Calculated properties

LAK on r2SCAN geometries predicts that GaN (P63mc) at a doping level of 1.2×10²¹ cm⁻³ (2.78% substitution of Ga by Hf) (periodically doped with neutral impurities, r2SCAN cell parameters from before doping, excluding SOC) (remark: not checked against measurements) has a center of the conduction-band Hf d level relative to the valence band edge of 4.93 eV, a Hf d-band minimum in the conduction band (relative to E_V) of 4.71 eV, an energy above the valence band edge of the top of the Hf d level in the conduction band of 5.39 eV, an occupied fraction of the conduction-band hafnium d level of 0.0 % and a percentage hafnium character of the resonant Hf d level in the conduction band of 49 %.